Computed values

* GaSb [F-43m], 30° Shockley partial, Burgers vector 1/6⟨112⟩, line along ⟨110⟩, glide plane (111), core structure: glide set, with its core atoms paired along the line, dipole array with cores 21 Å apart: r2SCAN (remark: not checked against measurements) minimum bond angle at the Sb core 92 deg, widest bond angle at the antimony core 123 deg, (ΔV/V_bulk)_min of the atomic Voronoi cells at the Sb core -4.3 %, maximum change in atomic Voronoi volume relative to bulk at the Sb core 8.7 %